DFT results

a learned potential, Reuss's bound at 300 K, on a structure that the potential relaxed and DFT didn't run on NaTmHg4Tl2 (Amm2, no. 38) finished: MLFF Reuss bound on the bulk modulus at T = 300 K = 43.4 GPa
PET-OMat, Reuss's bound at 300 K (on a structure that the potential relaxed and DFT didn't) run on BaEuS6 (P-4, no. 81) finished: MLFF Reuss bound on the bulk modulus at T = 300 K = 31 GPa
PET-OMAD, Reuss's bound at 300 K (on a structure that the potential relaxed and DFT didn't) run on NaCuIn2S4 (I-4) finished: MLFF Reuss bound on the bulk modulus at T = 300 K = 51 GPa
PET-OMat, Reuss's bound at 300 K (on a structure that the potential relaxed and DFT didn't) run on Cr2UO6 (P-31m, no. 162) finished: MLFF Reuss bound on the bulk modulus at T = 300 K = 179 GPa